DFT results

When Cu₄La₂Ca₂O₉ (#12) is calculated with r²SCAN+rVV10, the bulk modulus is 134 GPa.

We ran DFT-r2SCAN on Ir₃Na₅O₁₂ (#174) and found that its computed band gap is 0.00 eV.

We ran r²SCAN+U on VCuF₈ (#2) (element: Li) and found that its mean voltage of filling it with Li is 5.45 V and its capacity on filling it with Li is 98 mAh/g.

When Y₄N₂SeS₂ (#12) is calculated with DFT-r2SCAN, the volume is 21.9 Å³ per atom.